Calculated properties

## TeBiCl (P3m1)
PBEsol+D3 results
remark: doubtful: it relaxed to a cell whose proportions differ from the given one's by over 8%
elastic stiffness c33: 39.33 GPa
elastic stiffness c44: 24.27 GPa
Poisson's ratio from the Hill-averaged bulk and shear moduli: 0.283

## NiBr3 (R-3c)
HSE06 results
calculated energy gap: 0.00 eV

## Cu3Ru2 (R-3m)
PBEsol results
V/N: 12.4 Å3/atom

## Al3GaP2As2 (Cmm2)
DD-RSH-CAM results
calculated E_g^dir: 1.953 eV

## Ir3Mo (I4/mmm)
SevenNet-0 (machine-learned potential) results
lowest ω_opt(Γ) (< 0 if imaginary): 79.09 cm⁻¹

## Sn2TiIn3N2 (P3m1)
HSE06 results
E_form: -0.07 eV atom⁻¹

## Co7Mo (P-6m2)
MS-B86bl results
remark: doubtful
density of electronic states g(E) within roughly 0.2 eV on either side of the Fermi level: 0.800 states/eV per atom
spin polarization near E_F: -43.75 %
highest spin magnetic moment among all atomic sites: 1.883 μ_B

## H4NiNBr3 (P63)
r2SCAN results
magnetic moment per atom: 0.22 μ_B/atom

## Al7N2P5 (I-4m2)
SG4 results
hole effective mass (harmonic mean over directions): 0.372 mₑ

## SbRhF6 (R-3)
r2SCAN results
remark: doubtful: it relaxed to a cell whose proportions differ from the given one's by over 8%
V/N: 14.4 Å3/atom

## CrMnTiO6 (P312)
HSE06 results
remark: not the ground state
magnetic moment per atom: 0.56 μ_B/atom

## Co3RhRu3 (R3m)
PBEsol results
E_form: 0.16 eV atom⁻¹